Computed values

A substitutional Re impurity at the In site (Re_In) in ordered In0.25Al0.75P (space group P-43m, no. 215) (atomically ordered alloy) was studied in HSE06, where its distance from the Re atom to its nearest neighbour, P (charge -1) equals 2.32 Å and its displacement of the Re atom from the lattice site (charge -1) equals 0.07 Å.